Computed values

Crystal & Space group & Theory & Energy separation ΔE to the next valence band [eV] \\
\hline
ZnSnSi2O6 & C2/c & DFT-r2SCAN & 0.47 \\
C$_{12}$H$_{15}$NO$_8$S & No. 4 & r2SCAN+rVV10 & 0.00 \\
Fr$_3$Rb$_5$H$_8$ & No. 166 & r2SCAN+rVV10 & 0.15 \\
LaCuSnSe$_2$S & No. 63 & DFT-r2SCAN & 0.04 \\
half-Heusler TmNiSb & - & DFT-r2SCAN & 0.00 \\
AgMg$_2$F$_5$ & No. 63 & DFT-r2SCAN & 0.00 \\
Ba$_6$SrZr(BO$_3$)$_6$ & No. 148 & DFT-r2SCAN & 0.00 \\
rhombohedral Na4ZnU3N8 (sodium zinc uranium nitride) & No. 166 & DFT-r2SCAN & 0.35 \\
LiMgN & Pnma & DFT-r2SCAN & 0.00 \\
SrLaAgSe$_3$ & No. 63 & r2SCAN+rVV10 & 0.00 \\
BaBe$_2$(BO$_3$)F$_3$ & No. 173 & DFT-r2SCAN & 0.00 \\
RaTaF$_7$ & No. 11 & DFT-r2SCAN & 0.00 \\
Sc$_3$Ag$_3$Sb$_4$ & No. 220 & DFT-r2SCAN & 0.00 \\
K3TaPo2Se2 & Fmm2 & r2SCAN+rVV10 & 0.30 \\
Mg$_2$AtBr$_3$ & No. 164 & r2SCAN+rVV10 & 0.00 \\
Sb$_2$OS$_2$ (antimony oxysulfide) & No. 129 & r2SCAN+rVV10 & 0.00 \\
Tb$_2$TeS$_2$ & No. 71 & r2SCAN+rVV10 & 0.25 \\
Rb$_2$SmAcSe$_4$ & No. 10 & r2SCAN+rVV10 & 0.00 \\
Na$_5$TbW$_4$O$_{16}$ & No. 88 & DFT-r2SCAN & 0.00 \\
Cs$_2$Dy$_2$HfS$_6$ & No. 12 & r2SCAN+rVV10 & 0.00 \\
C$_{24}$H$_{12}$I$_4$N$_2$ & No. 2 & r2SCAN+rVV10 & 0.18 \\
K$_6$O$_2$IBr & No. 123 & r2SCAN+rVV10 & 0.00 \\
Na$_4$Tl$_3$InO$_8$ & No. 166 & DFT-r2SCAN & 0.00 \\
Ba2CdAsP & Cmc21 & r2SCAN+rVV10 & 0.11 \\